crystal	case	functional	remark	O 1s BE (vs. E_vac of the adsorbate-free surface, one-point calibration to experiment) [eV]	XPS chemical shift of O 1s from the substrate component [eV]	initial-state term of ΔE_B(O 1s) relative to the substrate line [eV]	relaxation contribution to the O 1s chemical shift with respect to the substrate peak [eV]
silylated SiO2 (α-cristobalite, (101) face) with 2.4 –OSi(CH₃)₃ and 2.4 residual OH per nm²	O atom (in C4H8O; bonded to C, and to Si of the surface) of reacted butanal (turned into C5H11O (with CH3 from the slab, on Si)), adsorbed at a surface density of 0.61 × 10¹⁴ per cm²	r2SCAN ΔSCF on r2SCAN+rVV10 geometries	its lab check passed, but had no case like this; one of several forms of this termination; other products may be lower	536.49	-0.77	-0.56	-0.21